Calculated properties

Q: What does r²SCAN give for triclinic AuHf12Sn3O32 [#1] (remark: the magnetic order is undecided)?
A: The net moment is 0.02 μB per atom.

Task: estimate the r²SCAN result for monoclinic Fe8Ni [#12].
Answer: net moment 2.47 μB per atom

Q: What does r²SCAN give for cubic Gd3Ni6Sn2 [#229] (remark: the magnetic order is undecided)?
A: The net moment is 0.07 μB per atom.

Q: What does r²SCAN+rVV10 give for Hg8Te7S [F-43m]?
A: The net moment is 0.00 μB per atom.

Q: What does r²SCAN+rVV10 give for triclinic LiCdBO3 [#2]?
A: The net moment is 0.00 μB per atom.

Task: estimate the r²SCAN result for triclinic Ta5H3 [#1].
Answer: net moment 0.00 μB per atom

Q: What does r²SCAN give for tetragonal Mo4Cr [#87]?
A: The net moment is 0.00 μB per atom.

Q: What does r²SCAN give for cubic BeAlB [#216]?
A: The net moment is 0.00 μB per atom.

Task: estimate the r²SCAN+rVV10 result for tetragonal Cu16Mg7TiSn8Te32 [#121] (remark: the magnetic order is undecided).
Answer: net moment 0.03 μB per atom

Q: What does GGA-PBEsol give for cubic La4Si3 [#220]?
A: The net moment is 0.00 μB per atom.

Q: What does HSE06+D3 give for BiInO4 [Cmmm]?
A: The net moment is 0.00 μB per atom.

Q: What does r²SCAN+rVV10 give for olivine-type MgAl2S4?
A: The net moment is 0.00 μB per atom.